{"formula": "CaGa₄O₇", "sg": "C2/c", "xc": "r²SCAN", "ε_s": 10.1}
{"formula": "Hg5S4Se", "sg": "I4/mmm", "xc": "GGA-PBEsol", "single-crystal elastic constant C33 [GPa]": 102.8, "single-crystal elastic constant C44 [GPa]": 22.34, "Poisson's ratio (Voigt–Reuss–Hill average)": 0.368, "longitudinal sound speed in the polycrystalline material [km s⁻¹]": 3.358, "v_t (polycrystal) [km s⁻¹]": 1.533, "θ_D from elastic constants [K]": 186.6}
{"formula": "NaLi2AgI4", "sg": "I-42m", "xc": "MACE-MPA-0 (machine-learned potential)", "G_Hill [GPa]": 2.73, "VRH Young's modulus [GPa]": 7.72, "single-crystal elastic constant C11 [GPa]": 16.73, "single-crystal elastic constant C12 [GPa]": 13.51, "single-crystal elastic constant C13 [GPa]": 14.24, "single-crystal elastic constant C33 [GPa]": 17.88}
{"formula": "AlGa₃C₂O₂", "sg": "Fmm2", "xc": "RPA@r2SCAN", "excess enthalpy over a mechanical mixture of P4̄m2 Al₂CO and P4̄m2 Ga₂CO [meV per atom]": -7.065}
{"formula": "Ba₂LaSbO₆", "sg": "Fm3̄m", "xc": "GGA-PBEsol", "formation enthalpy [eV per atom]": -2.67}
{"formula": "BeZn₃S₂Te₂", "sg": "Amm2", "xc": "r²SCAN", "ρ_calc [g/cm3]": 4.857, "mean nearest-neighbour distance [Å]": 2.350, "a [Å]": 4.012, "unit-cell edge length b [Å]": 7.963, "c [Å]": 11.23, "mean interatomic distance between tellurium and its 4 nearest neighbouring atoms [Å]": 2.555}
{"formula": "Zn₄SeS₂Te", "sg": "I4̄", "xc": "r²SCAN", "ρ_calc [g/cm3]": 4.934, "mean nearest-neighbour distance [Å]": 2.396, "a [Å]": 5.643, "c [Å]": 11.25, "mean interatomic distance between selenium and its 4 nearest neighbouring atoms [Å]": 2.473, "mean interatomic distance between sulfur and its 4 nearest neighbouring atoms [Å]": 2.354}
{"formula": "MgPt₂Si₂", "sg": "C2/m", "xc": "MACE-MPA-0 (machine-learned potential)", "volume [Å³ per atom]": 16.7}
{"formula": "SiGeSe₄O₁₂", "sg": "P1̄", "xc": "GGA-PBEsol", "ε_∞ (isotropic average)": 3.626, "n_∞ (orientational average)": 1.904}
{"formula": "CaO₂", "sg": "Immm", "xc": "DD-RSH-CAM", "calculated bandgap energy [eV]": 6.65}
{"formula": "Ti₂CoH₂", "sg": "I4/mmm", "xc": "RPA@PBEsol", "remark": "doubtful: it includes the strain energy of another functional's geometry", "formation enthalpy [eV per atom]": -0.39}
{"formula": "GdAlO₃", "sg": "R3̄c", "xc": "HSE", "lowest optical phonon frequency at Γ (imaginary shown as negative) [cm⁻¹]": 30.71}
{"formula": "Zr₃C₂", "sg": "P3̄m1", "case": "+0.75% (112̄0) biaxial strain", "xc": "PET-MAD-S 1.6 (machine-learned potential)", "strain energy E_s [meV per atom]": 1.459, "mean in-plane normal stress in the tension-positive convention [GPa]": 1.909}
{"formula": "NaLuRuH6", "sg": "F-43m", "xc": "r²SCAN", "remark": "without LO-TO splitting", "highest optical phonon frequency at Γ [cm⁻¹]": 1919}
{"formula": "Be₂SnGeSb₂As₂", "sg": "C2", "xc": "PET-OMAD-S (machine-learned potential)", "G_Hill [GPa]": 34.42, "VRH Young's modulus [GPa]": 86.25, "Poisson's ratio (Voigt–Reuss–Hill average)": 0.253, "longitudinal sound speed in the polycrystalline material [km s⁻¹]": 4.417, "v_t (polycrystal) [km s⁻¹]": 2.540, "θ_D from elastic constants [K]": 293.4}
{"formula": "GePb3C3Sn", "sg": "Cm", "xc": "DFT-LDA", "volume [Å³ per atom]": 19.1}
{"formula": "In₃NAs₂", "sg": "I4̄m2", "xc": "PET-MAD-S 1.6 (machine-learned potential)", "formation enthalpy [eV per atom]": -0.13}
{"formula": "χ-WCo₃", "case": "+1.5% (101̄0) biaxial strain", "xc": "GGA-PBEsol", "average DOS within approximately ±0.2 eV of the Fermi level [states/eV per atom]": 0.745, "spin polarization near the Fermi level [%]": -4.16, "maximum local spin moment [Bohr magnetons]": 0.350, "strain energy E_s [meV per atom]": 8.818, "mean in-plane normal stress in the tension-positive convention [GPa]": 8.437}
{"formula": "W₄Nb₂C₃Si₃", "sg": "P3m1", "xc": "r²SCAN", "volume [Å³ per atom]": 12.9}
{"formula": "NaCd2GaO4", "sg": "I-42m", "xc": "r²SCAN", "volume [Å³ per atom]": 14.5}
{"formula": "SrAgO₂", "sg": "C2/m", "xc": "r²SCAN", "remark": "doubtful", "ε_s": 17.4}
{"formula": "SrMg₅N₂Sb₂", "sg": "I4/mmm", "xc": "PET-OMat-S+D3(BJ) (machine-learned potential)", "formation enthalpy [eV per atom]": -0.71}
{"formula": "KLi₂CuO₂", "sg": "I4/mmm", "xc": "SOGGA", "formation enthalpy [eV per atom]": -1.25}
{"formula": "HfTiN", "sg": "P4/nmm", "xc": "GGA-PBEsol", "lowest optical phonon frequency at Γ (imaginary shown as negative) [cm⁻¹]": 128.7}